DFT results

PBEsol ΔSCF on r²SCAN+rVV10 geometries run on hydroxylated monoclinic ZrO2(-111), with 4.5 bridging OH per nm², surface Zr atom (bonded to 6 O, and to Cl of the adsorbate; 1.6 Å below the adsorbate-free surface's top heavy atom; one of 2 alike) beside intact adsorbed HfCl4, coverage 0.75 per nm² (remark: its lab check passed, but had no case like this; a bond of the surface opens; less sure for a transition metal in a compound) finished: Zr 3d5/2 BE shift from the substrate signal = 0.12 eV